Calculated properties

When aqueous [Ge(C2H3O2)(OH)4]⁻ (trigonal bipyramidal, singlet, ligand bound by 1 carboxyl O; ligand, in any protonation state: acetate) is calculated with ωB97M-V/SMD//B3LYP-D4 with no outer waters, the Ge–O(carboxyl) Wiberg bond index is 0.33, the Ge–OH Wiberg bond index (min) is 0.65 and the WBI_max(Ge–OH) is 0.76.